CaTi₂In₂Ga₂ [Imm2] / DFT (PBEsol) / bulk modulus B 82 GPa
VIr₈, (110) thin film, approx. thickness: 11 Å, orientation: {100} (parent cubic basis), substitution: Cu for outermost Ir / r2SCAN meta-GGA / theoretical energy gap 0.00 eV
Cs2HfBrCl4I [I4mm] / PET-OMat-S+D3(BJ) (machine-learned potential) / bulk modulus B 12 GPa
Ba₂NiP (112̄0) surface [R3m], film thickness 8.2 Å / DFT (PBEsol) / surface energy per unit area 0.55 J/m^2
CsGdS₂ [R3̄m], point defect Ba_Cs, 1/7 substitution / DFT (PBEsol) / a-axis lattice constant 4.086 Å / c 23.24 Å / ⟨d⟩ from the doped site to its 6 NNs 3.265 Å / volume change per atom -2.024 %
V₂CS₂ [R3̄m], point defect Se_S, 1/14 substitution / HSE06+D3(BJ) (remark: doubtful: it includes the strain energy of another functional's geometry) / ΔE_sub 0.39 eV
Zr₄Co₇Ge₆ [Im3̄m], point defect Sr_Zr, 1/8 substitution / r2SCAN meta-GGA (remark: doubtful: the average over energy may be far from the value at the Fermi level itself, and can even change the other way) / electronic density of states near the Fermi level (within about 0.4 eV) 0.435 states/eV per atom
NaLiMnS2 [P1], neutral Li-on-Na antisite, 30-atom cell, from the pure elements / mBEEF (remark: doubtful: it includes the strain energy of another functional's geometry) / energy of formation 0.04 eV